Task: estimate the r²SCAN, quasi-harmonic to first order result for ZrAl4C4 (space group P-3m1).
Answer: r²SCAN orientation-averaged coefficient of linear thermal expansion at room temperature 5.8 ppm/K, r2SCAN average linear TEC in the range 300–1000 K 7.5 ppm/K, r2SCAN Grüneisen parameter γ at room temperature 1.30 and α_V B_T (300 K, r²SCAN) 3.14 MPa/K

Q: What does r²SCAN+rVV10, quasi-harmonic to first order give for CdInAsS (space group P3m1)?
A: The r²SCAN orientation-averaged coefficient of linear thermal expansion at room temperature is 5.2 ppm/K, the r2SCAN average linear TEC in the range 300–1000 K is 5.7 ppm/K, the r2SCAN Grüneisen parameter γ at room temperature is 0.64, the α_V B_T (300 K, r²SCAN) is 0.93 MPa/K, the r2SCAN a-axis CTE at room temperature is 5.6 ppm/K and the r2SCAN lattice thermal expansion coefficient (1/b)(db/dT) at room temperature is 5.6 ppm/K.

Q: What does r²SCAN, quasi-harmonic to first order give for olivine-type CaYGaO4?
A: The r²SCAN orientation-averaged coefficient of linear thermal expansion at room temperature is 6.3 ppm/K, the r2SCAN average linear TEC in the range 300–1000 K is 7.6 ppm/K, the r2SCAN Grüneisen parameter γ at room temperature is 1.02 and the α_V B_T (300 K, r²SCAN) is 2.36 MPa/K.

Q: What does r²SCAN, quasi-harmonic to first order give for CuAu-ordered copper indium sulfide (space group P-4m2)?
A: The r²SCAN orientation-averaged coefficient of linear thermal expansion at room temperature is 8.9 ppm/K, the r2SCAN average linear TEC in the range 300–1000 K is 9.7 ppm/K, the r2SCAN Grüneisen parameter γ at room temperature is 1.09 and the α_V B_T (300 K, r²SCAN) is 1.94 MPa/K.